DFT results

Q: What does a mean-field microkinetic model on r2SCAN+rVV10//rev-vdW-DF2 (worse than guessing on published processes) give for thermal ALD of Rh on Rh(111) from [RhCl(PF3)2]2, then O2, then NH3 (doses: 10 Pa for 2 s then 100 Pa for 10 s then 100 Pa for 10 s, with 5 s purges) (remark: this model missed its lab check; the slab's lower magnetic state isn't used; no growth of Rh; that may be false, as this functional puts deposition too far uphill)?
A: The net Rh gain per ALD cycle at a substrate temperature of 100 °C is 0.00 atoms/nm².

Task: estimate the optB88-vdW//rev-vdW-DF2 result for the reaction Al(N(CH3)2)(CH3)* → Al(N(CH3)2)* + CH3* on Al-terminated Al3Ta(110) (remark: this method puts whole depositions too far uphill).
Answer: ΔE of reaction with adsorbates at infinite separation 0.82 eV

Task: estimate the r2SCAN meta-GGA result for Ge on Zr's site in ZrO2 (Pca21).
Answer: unpaired electron number in the q = +2 state 0.0, unpaired electron number in the q = +1 state 1, unpaired electron number in the q = 0 state 0.0 and unpaired electron number in the q = -2 state 0.0

Task: estimate the transition-state theory on ωB97M-V//r2SCAN+rVV10 result for the reaction Ru(C6H6)(chd·H)* + H2 → Ru(chd·H)(H2)* + C6H6 (with the co-reactant's H-H bond parted) on amorphous Si3N4 with 4.3 NH2 and 4.3 NH per nm², carrying the product of N-H* + Ru(C6H6)(chd) → N-Ru(C6H6)(chd·H)* (supercell area 1.16 nm², p_gas = 10 Pa) (remark: not checked against measurements; a lower path may exist; its edge-sharing tetrahedra may be unusually reactive; one patch of a glass that a learned potential made; the precursor's own reaction is doubtful; the slab has a lower form).
Answer: activation energy for reaction out of the adsorbed state from the Arrhenius equation at 250 °C 0.49 eV, common logarithm of the forward reaction rate coefficient (per second, from the adsorbed state) at 250 °C 6.5, log10 of the back-reaction rate constant in s⁻¹ at 250 °C 5.5 and log10 of the reaction probability per surface collision at 250 °C -6.1

Q: What does scalar-relativistic r2SCAN give for the Mg + Se system (two neutral atoms in free space) (most stable electronic state found, E = 0 for the dissociated atoms) (remark: not checked against measurements)?
A: The interatomic potential energy U(r) at r = 1.8 Å is 0.358 eV, the interatomic potential energy U(r) at r = 2 Å is -1.541 eV and the interatomic potential energy U(r) at r = 2.2 Å is -2.092 eV.

Task: estimate the LDA on r2SCAN+rVV10 geometries result for a free-standing (110) film of 4 cation layers cut from tetragonal (P42/nmc) HfO2 (indexed on a 3.6 × 3.6 × 5.2 Å cell, bare, held to its symmetry) (remark: not checked against measurements).
Answer: parent-crystal ΔE vs. bulk monoclinic (P21/c) 114.6 meV per cation

Task: estimate the scalar-relativistic r2SCAN result for an isolated pair of neutral H and Pb atoms (lowest electronic state found, the interaction energy over the bare nuclei's repulsion) (remark: not checked against measurements).
Answer: Coulomb screening function at an internuclear distance of 0.07 Å 0.521, Coulomb screening function at an internuclear distance of 0.1 Å 0.424, Coulomb screening function at an internuclear distance of 0.125 Å 0.361, Coulomb screening function at an internuclear distance of 0.15 Å 0.309, Coulomb screening function at an internuclear distance of 0.2 Å 0.229 and Coulomb screening function at an internuclear distance of 0.25 Å 0.177

Q: What does PBEsol ΔSCF on r2SCAN+rVV10 geometries give for a C atom (in C2H5; bonded to 3 H and C, and to Mo of the surface) of reacted AlEt3 (split into C4H10Al (on Mo) and C2H5 (on Mo)) on clean (110) surface of molybdenum (adsorbate coverage of 0.89 per nm²) (remark: its lab check passed, but had no case like this; other products may be lower)?
A: The C 1s core-level binding energy relative to E_F (calibrated against one experimental peak) is 285.24 eV.